According to r2SCAN meta-GGA, CoCu₆Al₇ (space group P2/m) ((001) in-plane biaxial strain of +1.5%) has a maximum distance from Cu to its first-shell neighbors of 3.018 Å and a (001) out-of-plane strain of -1.924 %.

According to r2SCAN meta-GGA, CuMnO₂ (space group P-1) ([100] axis strained uniaxially by +1%) has a maximum distance from Cu to its first-shell neighbors of 1.831 Å and a mean lateral strain ε_lat of -0.263 %.

According to r2SCAN meta-GGA, SrCuInS₃ (space group Cmcm) ([001] axis strained uniaxially by -1%) has a maximum distance from Cu to its first-shell neighbors of 2.374 Å and a mean lateral strain ε_lat of 0.261 %.

At the DFT (PBEsol) level, NaCuSe (space group Cmme) ((001) in-plane biaxial strain of -2%) shows a maximum distance from Cu to its first-shell neighbors of 2.247 Å and a (001) out-of-plane strain of 4.259 %.